Computed values

Within r2SCAN meta-GGA, Ti₄In₂Mn₂N₅ (P3̄m1) is found to have a bulk elastic modulus of 135 GPa.